DFT results

* BaZnLa₂O₅ (Immm, No. 71): vdW-DF-cx (remark: doubtful: it includes the strain energy of another functional's geometry) formation energy -3.06 eV/atom
* NbMoW (Imma): PET-MAD-S 1.6 (machine-learned potential) formation energy 0.02 eV/atom
* SrSc₂S₄ (I422, No. 97): hybrid DFT (HSE06) (remark: doubtful: it includes the strain energy of another functional's geometry) formation energy -1.97 eV/atom
* CuSbSiTe₄ (I4̄, No. 82): DFT (LDA) (remark: doubtful: it includes the strain energy of another functional's geometry) formation energy 0.11 eV/atom
* Ge4SiC3 (P3m1): DFT (r2SCAN) formation energy 0.39 eV/atom
* Hf₂TiSe₅S (Cm, No. 8): HSE06+D3(BJ) (remark: doubtful: it includes the strain energy of another functional's geometry) formation energy -1.47 eV/atom
* WRu2Li (Fm-3m): hybrid DFT (HSE06) (remark: doubtful: it includes the strain energy of another functional's geometry) formation energy -0.11 eV/atom
* In₄AlGaP₂Sb₄ (P1, No. 1): DFT-PBEsol formation energy -0.13 eV/atom
* MgYPt₂ (Fm3̄m, No. 225): vdW-DF-C09 (remark: doubtful: it includes the strain energy of another functional's geometry) formation energy -1.03 eV/atom
* Ag2ZnSiO4 (I-4): DFT-PBEsol formation energy -1.42 eV/atom
* Hf2WN3 (Immm): r²SCAN+SOC (remark: doubtful: it includes the strain energy of another functional's geometry) formation energy -1.22 eV/atom
* HfZrPtSe6 (Cm): rVV10 formation energy -0.94 eV/atom
* kappa-Co3AlC (Pm-3m): DFT-PBEsol formation energy -0.29 eV/atom
* AuAs₃O₈ (C2/m, No. 12): DFT (r2SCAN) formation energy -0.99 eV/atom
* V₂Ta (P3̄m1, No. 164): DFT-PBEsol formation energy 0.07 eV/atom
* Y2C3N6 (C2/m): DFT-PBEsol formation energy -0.88 eV/atom